Computed values

Q: What does r²SCAN on HSE06 geometries give for the O interstitial paired with S on a lattice site in diamond cubic Si (space group Fd$\bar{3}$m, no. 227) (charge +1, spin 1/2, about C1 symmetry, nucleus: Si with 4 Si at 2.35 to 2.36 Å, 3.64 Å from the atom with the most spin)?
A: The net spin on the atom (in its Voronoi cell) is 0.029 electrons.

Task: estimate the RPBE on r²SCAN geometries result for slip by 1/2[1-10] on (111) in TiAl (space group P4/mmm) (under 2% tensile biaxial strain in the plane) (remark: not checked against measurements; the true top may lie between two points).
Answer: unstable stacking fault energy (also relaxed sideways) 467 mJ/m²

Q: What does r²SCAN+rVV10 give for monoclinic ZrO$_2$ (P21/c) with uncompensated O vacancies on 1.56% of O sites (lattice-matched to the (111) plane of the polar phase at +2% biaxial strain, in its own lowest-energy orientation, Zr$_{32}$O$_{63}$ supercell)?
A: The volume per cation site is 33.86 Å³ and the mean in-plane stress (positive if tensile) is -1.7 GPa.

Q: What does r²SCAN+rVV10 give for barium-doped tetragonal HfO$_2$ (space group P42/nmc) with Ba on 3.12% of its cation sites and compensating vacancies on 1.56% of its O sites (Hf$_{31}$BaO$_{63}$ SQS supercell, one configuration, matched to the polar phase's (111) plane at +2% biaxial strain, own lowest-energy orientation) (remark: the tetragonal cell is distorted, and is tetragonal only on average)?
A: The volume per cation site is 33.80 Å³ and the mean in-plane stress (positive if tensile) is 5.0 GPa.

Task: estimate the PBE0-D3(BJ)/SMD//B3LYP-D4 result for the aqueous reaction HF + SiH2(OH)(SiH3) → SiH2F(OH) + SiH4 (undissociated molecules at 1 mol/L in pure water, no explicit solvent) (remark: checked against only a few measurements; the continuum hydrates HF too weakly).
Answer: Gibbs energy of reaction at 25 °C -130.8 kJ/mol

Q: What does HSE06 on r²SCAN geometries give for an In atom (bonded to 6 O; to 5 O without the defect; 2.67 Å from the defect) at interstitial H (charge +1; as a hydroxyl; nearest metals In at 2.5 Å, In at 2.7 Å, In at 2.7 Å, Zn at 2.8 Å and Zn at 3.0 Å) in amorphous In-Ga-Zn oxide (In:Ga:Zn = 5:1:6) (remark: such values missed their lab check, which had only other elements; a learned potential made the glass; the sign means little, as η is near 1)?
A: The quadrupole coupling C_Q of ¹¹⁵In is -170 MHz.

Q: What does r²SCAN-D4//ωB97X-D3(BJ) give for gaseous SiFBrI (name: bromofluoroiodosilyl radical) (remark: not checked against measurements)?
A: The vertical ionization energy is 8.82 eV, the vertical electron affinity is 1.88 eV, the adiabatic electron affinity is 2.84 eV and the anion vertical detachment energy is 3.44 eV.

Task: estimate the rev-vdW-DF2 result for the reaction Ni(acac)* → Ni(CH3C(O)CHC(CH2)O)* + H* on Ni(111) (acac: acetylacetonate) (remark: this method missed its lab check).
Answer: activation barrier from the adsorbed reactant 0.46 eV

Task: estimate the r²SCAN+rVV10 result for a Si dangling bond (backed by three Si, a centre of the Pb family) near the interface of SiO2 on Si(110) (0.9 Å into the Si from interface 1, total charge 0, reaction: Si• + H2O → Si-OH + H) (remark: one path at one site in one model; the bonds that change differ from those named; the released atom ends up bonded, not free; not checked against measurements).
Answer: reverse barrier 0.96 eV

Task: estimate the r²SCAN+rVV10 result for (cyclopentadienyl)tris(dimethylamido)hafnium adsorbed on a full inhibitor layer of acetic acid (bound by AcOH + NH2* → C2H3O2* + NH3; 4.3 per nm²), less one molecule per cell, on a-Si$_3$N$_4$ with an areal density of 4.3 per nm² for NH$_2$ and 4.3 per nm² for NH (supercell area of 1.16 nm²) (remark: one patch of a glass that a learned potential made; the slab has a lower form).
Answer: shortest distance from the molecule's H to an inhibitor's O 2.25 Å, height of the precursor's Hf above the undisturbed layer's top heavy atom 1.2 Å and net Bader charge of the adsorbed molecule 0.03 e

Task: estimate the DFT-r2SCAN result for an extra Ge atom in fluorosilicate glass (SiOF) with 7% F (total cell charge +2, mean over cells of the lowest-energy site) (remark: the glass is a bond-switching model).
Answer: Bader charge of Ge 1.47 e and net spin moment 0 μB

Q: What does transition-state theory on HSE06-D3(BJ)//r²SCAN+rVV10 give for HfI4 adsorbed on (3 NH$_2$ + 1 NH$_3$) per 4 top Al atoms on AlN(0001) (supercell area of 1.00 nm²) (remark: not checked against measurements; the polar slab has an unscreened field)?
A: The Arrhenius activation energy of molecular desorption (250 °C) is 2.23 eV, the log10 of the rate constant of molecular desorption in s⁻¹ (150 °C) is -7.2, the log10 of the rate constant of molecular desorption in s⁻¹ (250 °C) is -2.1, the log10 of the rate constant of molecular desorption in s⁻¹ (350 °C) is 1.3 and the log10 of the rate constant of molecular desorption in s⁻¹ (450 °C) is 3.8.